DFT results

r2SCAN+rVV10 run on TlGaF6 in R-3, #148, neutral Tl vacancy, 32-atom supercell, referenced to the pure elements finished: formation energy E_f = 12.23 eV
PET-OMat-S (machine-learned potential) run on TaPt2S2Se4 in Cm, #8, neutral S vacancy (next to 2 Pt and 1 Ta), 27-atom supercell, referenced to the pure elements (remark: doubtful: it includes the strain energy of another functional's geometry) finished: formation energy E_f = 1.65 eV